{"compound": "rhombohedral In6AlAs6Sb", "space_group": "#160", "method": "DFT-PBEsol", "elastic stiffness coefficient c44 [GPa]": 23.41, "Poisson's ratio (Voigt–Reuss–Hill average)": 0.296, "estimated Vickers hardness (empirical correlation) [GPa]": 3.918, "longitudinal wave speed cL in a polycrystal [km/s]": 4.071, "aggregate shear-wave velocity VS [km/s]": 2.193, "Debye characteristic temperature from elastic data [K]": 239.2}
{"compound": "rhombohedral Ge2Sn2S3Se", "space_group": "#160", "method": "DFT-PBEsol", "elastic stiffness coefficient c44 [GPa]": 25.14, "Poisson's ratio (Voigt–Reuss–Hill average)": 0.294, "longitudinal wave speed cL in a polycrystal [km/s]": 3.918, "aggregate shear-wave velocity VS [km/s]": 2.115, "Debye characteristic temperature from elastic data [K]": 250.4}
{"compound": "tetragonal TaVCr4Ga2", "space_group": "#139", "method": "MACE-MPA-0 (machine-learned potential)", "elastic stiffness coefficient c44 [GPa]": 100.9, "Poisson's ratio (Voigt–Reuss–Hill average)": 0.279, "longitudinal wave speed cL in a polycrystal [km/s]": 5.826, "aggregate shear-wave velocity VS [km/s]": 3.224, "Debye characteristic temperature from elastic data [K]": 445.7}
{"compound": "tetragonal CuScSe2", "space_group": "#123", "method": "PET-OMat-S (machine-learned potential)", "elastic stiffness coefficient c44 [GPa]": 15.84, "Poisson's ratio (Voigt–Reuss–Hill average)": 0.336, "longitudinal wave speed cL in a polycrystal [km/s]": 4.513, "aggregate shear-wave velocity VS [km/s]": 2.243, "Debye characteristic temperature from elastic data [K]": 277.9}
{"compound": "rhombohedral Sr3Lu4O9", "space_group": "#155", "method": "MACE-MPA-0+D3(BJ) (machine-learned potential)", "elastic stiffness coefficient c44 [GPa]": 46.07, "Poisson's ratio (Voigt–Reuss–Hill average)": 0.292, "longitudinal wave speed cL in a polycrystal [km/s]": 5.147, "aggregate shear-wave velocity VS [km/s]": 2.790, "Debye characteristic temperature from elastic data [K]": 374.5}
{"compound": "hexagonal Y2ScGa6", "space_group": "#191", "method": "PET-OMAD-S (machine-learned potential)", "elastic stiffness coefficient c44 [GPa]": 50.77, "Poisson's ratio (Voigt–Reuss–Hill average)": 0.248, "longitudinal wave speed cL in a polycrystal [km/s]": 4.721, "aggregate shear-wave velocity VS [km/s]": 2.732, "Debye characteristic temperature from elastic data [K]": 335.9}
{"compound": "trigonal B2Al4P5As", "space_group": "#156", "method": "SevenNet-0 (machine-learned potential)", "elastic stiffness coefficient c44 [GPa]": 29.22, "Poisson's ratio (Voigt–Reuss–Hill average)": 0.332, "estimated Vickers hardness (empirical correlation) [GPa]": 5.163, "longitudinal wave speed cL in a polycrystal [km/s]": 7.011, "aggregate shear-wave velocity VS [km/s]": 3.514, "Debye characteristic temperature from elastic data [K]": 448.1}
{"compound": "trigonal Zr6C2N", "space_group": "#162", "method": "MACE-MPA-0 (machine-learned potential)", "elastic stiffness coefficient c44 [GPa]": 46.67, "Poisson's ratio (Voigt–Reuss–Hill average)": 0.281, "longitudinal wave speed cL in a polycrystal [km/s]": 5.784, "aggregate shear-wave velocity VS [km/s]": 3.195, "Debye characteristic temperature from elastic data [K]": 412.8}
{"compound": "tetragonal V2Ru", "space_group": "#123", "method": "SevenNet-l3i5 (machine-learned potential)", "elastic stiffness coefficient c44 [GPa]": 38.51, "Poisson's ratio (Voigt–Reuss–Hill average)": 0.407, "longitudinal wave speed cL in a polycrystal [km/s]": 5.977, "aggregate shear-wave velocity VS [km/s]": 2.363, "Debye characteristic temperature from elastic data [K]": 335.0}
{"compound": "rhombohedral In2Ga2AlP5", "space_group": "#160", "method": "PET-MAD-S 1.6 (machine-learned potential)", "elastic stiffness coefficient c44 [GPa]": 34.85, "Poisson's ratio (Voigt–Reuss–Hill average)": 0.270, "estimated Vickers hardness (empirical correlation) [GPa]": 5.935, "longitudinal wave speed cL in a polycrystal [km/s]": 5.531, "aggregate shear-wave velocity VS [km/s]": 3.106, "Debye characteristic temperature from elastic data [K]": 364.7}
{"compound": "Ir5Rh3", "space_group": "P4/mmm", "method": "SevenNet-l3i5 (machine-learned potential)", "elastic stiffness coefficient c44 [GPa]": 142.8, "Poisson's ratio (Voigt–Reuss–Hill average)": 0.342, "longitudinal wave speed cL in a polycrystal [km/s]": 4.907, "aggregate shear-wave velocity VS [km/s]": 2.405, "Debye characteristic temperature from elastic data [K]": 329.9}
{"compound": "Ti3ZnGa3Ge2", "space_group": "P-62m", "method": "MACE-MPA-0 (machine-learned potential)", "elastic stiffness coefficient c44 [GPa]": 47.82, "Poisson's ratio (Voigt–Reuss–Hill average)": 0.379, "longitudinal wave speed cL in a polycrystal [km/s]": 4.916, "aggregate shear-wave velocity VS [km/s]": 2.172, "Debye characteristic temperature from elastic data [K]": 290.2}
{"compound": "tetragonal Sc2ZrZnN", "space_group": "#123", "method": "PET-OMat-S (machine-learned potential)", "elastic stiffness coefficient c44 [GPa]": 75.28, "Poisson's ratio (Voigt–Reuss–Hill average)": 0.204, "longitudinal wave speed cL in a polycrystal [km/s]": 6.746, "aggregate shear-wave velocity VS [km/s]": 4.113, "Debye characteristic temperature from elastic data [K]": 523.7}
{"compound": "LaMn2GeSi", "space_group": "I4mm", "method": "SevenNet-0 (machine-learned potential)", "elastic stiffness coefficient c44 [GPa]": 42.03, "Poisson's ratio (Voigt–Reuss–Hill average)": 0.335, "longitudinal wave speed cL in a polycrystal [km/s]": 4.638, "aggregate shear-wave velocity VS [km/s]": 2.309, "Debye characteristic temperature from elastic data [K]": 296.1}
{"compound": "tetragonal HfTaO4", "space_group": "#109", "method": "PET-OMat-S (machine-learned potential)", "elastic stiffness coefficient c44 [GPa]": 87.98, "Poisson's ratio (Voigt–Reuss–Hill average)": 0.328, "longitudinal wave speed cL in a polycrystal [km/s]": 6.027, "aggregate shear-wave velocity VS [km/s]": 3.047, "Debye characteristic temperature from elastic data [K]": 439.7}
{"compound": "trigonal LiLaSe2", "space_group": "#164", "method": "PET-OMAD-S (machine-learned potential)", "elastic stiffness coefficient c44 [GPa]": 5.53, "Poisson's ratio (Voigt–Reuss–Hill average)": 0.346, "longitudinal wave speed cL in a polycrystal [km/s]": 2.949, "aggregate shear-wave velocity VS [km/s]": 1.430, "Debye characteristic temperature from elastic data [K]": 162.6}
{"compound": "HfAu2Mg", "space_group": "P4/mmm", "method": "SevenNet-l3i5 (machine-learned potential)", "elastic stiffness coefficient c44 [GPa]": 27.76, "Poisson's ratio (Voigt–Reuss–Hill average)": 0.416, "longitudinal wave speed cL in a polycrystal [km/s]": 3.138, "aggregate shear-wave velocity VS [km/s]": 1.192, "Debye characteristic temperature from elastic data [K]": 150.9}
{"compound": "rhombohedral Ta2BeCo3", "space_group": "#166", "method": "MACE-MPA-0 (machine-learned potential)", "elastic stiffness coefficient c44 [GPa]": 57.36, "Poisson's ratio (Voigt–Reuss–Hill average)": 0.331, "longitudinal wave speed cL in a polycrystal [km/s]": 5.037, "aggregate shear-wave velocity VS [km/s]": 2.530, "Debye characteristic temperature from elastic data [K]": 366.9}
{"compound": "tetragonal Ti2W2Ru", "space_group": "#139", "method": "PET-OMat-S (machine-learned potential)", "elastic stiffness coefficient c44 [GPa]": 77.32, "Poisson's ratio (Voigt–Reuss–Hill average)": 0.315, "longitudinal wave speed cL in a polycrystal [km/s]": 5.234, "aggregate shear-wave velocity VS [km/s]": 2.721, "Debye characteristic temperature from elastic data [K]": 363.4}
{"compound": "trigonal Hg4STe3", "space_group": "#156", "method": "DFT-PBEsol", "elastic stiffness coefficient c44 [GPa]": 11.24, "Poisson's ratio (Voigt–Reuss–Hill average)": 0.366, "longitudinal wave speed cL in a polycrystal [km/s]": 2.794, "aggregate shear-wave velocity VS [km/s]": 1.286, "Debye characteristic temperature from elastic data [K]": 135.6}
{"compound": "rhombohedral InYTe2", "space_group": "#160", "method": "DFT-PBEsol", "elastic stiffness coefficient c44 [GPa]": 22.61, "Poisson's ratio (Voigt–Reuss–Hill average)": 0.257, "longitudinal wave speed cL in a polycrystal [km/s]": 3.122, "aggregate shear-wave velocity VS [km/s]": 1.786, "Debye characteristic temperature from elastic data [K]": 185.4}
{"compound": "AgGa2AsTe2", "space_group": "I-4m2", "method": "PET-MAD-S 1.6 (machine-learned potential)", "elastic stiffness coefficient c44 [GPa]": 25.70, "Poisson's ratio (Voigt–Reuss–Hill average)": 0.309, "longitudinal wave speed cL in a polycrystal [km/s]": 3.728, "aggregate shear-wave velocity VS [km/s]": 1.959, "Debye characteristic temperature from elastic data [K]": 214.9}
{"compound": "tetragonal CoNi2", "space_group": "#139", "method": "EAM (force field)", "elastic stiffness coefficient c44 [GPa]": 66.29, "Poisson's ratio (Voigt–Reuss–Hill average)": 0.317, "longitudinal wave speed cL in a polycrystal [km/s]": 5.101, "aggregate shear-wave velocity VS [km/s]": 2.639, "Debye characteristic temperature from elastic data [K]": 386.4}
{"compound": "MgZn4SSe4", "space_group": "R3m", "method": "PET-OMat-S (machine-learned potential)", "elastic stiffness coefficient c44 [GPa]": 20.89, "Poisson's ratio (Voigt–Reuss–Hill average)": 0.302, "longitudinal wave speed cL in a polycrystal [km/s]": 4.438, "aggregate shear-wave velocity VS [km/s]": 2.364, "Debye characteristic temperature from elastic data [K]": 274.3}
{"compound": "tetragonal Hg5S4Te", "space_group": "#82", "method": "DFT-PBEsol", "elastic stiffness coefficient c44 [GPa]": 22.38, "Poisson's ratio (Voigt–Reuss–Hill average)": 0.375, "longitudinal wave speed cL in a polycrystal [km/s]": 3.112, "aggregate shear-wave velocity VS [km/s]": 1.393, "Debye characteristic temperature from elastic data [K]": 156.0}
{"compound": "rhombohedral Lu2Al2GaN5", "space_group": "#166", "method": "SevenNet-l3i5 (machine-learned potential)", "elastic stiffness coefficient c44 [GPa]": 82.85, "Poisson's ratio (Voigt–Reuss–Hill average)": 0.346, "longitudinal wave speed cL in a polycrystal [km/s]": 6.010, "aggregate shear-wave velocity VS [km/s]": 2.914, "Debye characteristic temperature from elastic data [K]": 443.2}
{"compound": "tetragonal MgAg2SiTe4", "space_group": "#121", "method": "PET-OMat-S+D3(BJ) (machine-learned potential)", "elastic stiffness coefficient c44 [GPa]": 17.58, "Poisson's ratio (Voigt–Reuss–Hill average)": 0.362, "longitudinal wave speed cL in a polycrystal [km/s]": 3.432, "aggregate shear-wave velocity VS [km/s]": 1.595, "Debye characteristic temperature from elastic data [K]": 171.1}
{"compound": "hexagonal Zr4InB2Se", "space_group": "#187", "method": "SevenNet-0 (machine-learned potential)", "elastic stiffness coefficient c44 [GPa]": 47.47, "Poisson's ratio (Voigt–Reuss–Hill average)": 0.323, "longitudinal wave speed cL in a polycrystal [km/s]": 5.147, "aggregate shear-wave velocity VS [km/s]": 2.631, "Debye characteristic temperature from elastic data [K]": 332.4}
{"compound": "rhombohedral MgY2HfO6", "space_group": "#146", "method": "DFT-PBEsol", "elastic stiffness coefficient c44 [GPa]": 68.96, "Poisson's ratio (Voigt–Reuss–Hill average)": 0.281, "longitudinal wave speed cL in a polycrystal [km/s]": 6.027, "aggregate shear-wave velocity VS [km/s]": 3.324, "Debye characteristic temperature from elastic data [K]": 474.3}
{"compound": "trigonal Y2AlN3", "space_group": "#164", "method": "PET-MAD-S 1.6 (machine-learned potential)", "elastic stiffness coefficient c44 [GPa]": 110.7, "Poisson's ratio (Voigt–Reuss–Hill average)": 0.290, "longitudinal wave speed cL in a polycrystal [km/s]": 7.321, "aggregate shear-wave velocity VS [km/s]": 3.984, "Debye characteristic temperature from elastic data [K]": 569.9}
{"compound": "cubic ScMnFe4", "space_group": "#216", "method": "DFT-PBEsol", "elastic stiffness coefficient c44 [GPa]": 96.34, "largest on-site spin moment [μ_B]": 3.227, "Poisson's ratio (Voigt–Reuss–Hill average)": 0.290, "longitudinal wave speed cL in a polycrystal [km/s]": 6.324, "aggregate shear-wave velocity VS [km/s]": 3.439, "Debye characteristic temperature from elastic data [K]": 492.3}
{"compound": "rhombohedral Hf2TiN2", "space_group": "#166", "method": "DFT-PBEsol", "elastic stiffness coefficient c44 [GPa]": 112.0, "Poisson's ratio (Voigt–Reuss–Hill average)": 0.260, "longitudinal wave speed cL in a polycrystal [km/s]": 5.689, "aggregate shear-wave velocity VS [km/s]": 3.242, "Debye characteristic temperature from elastic data [K]": 459.1}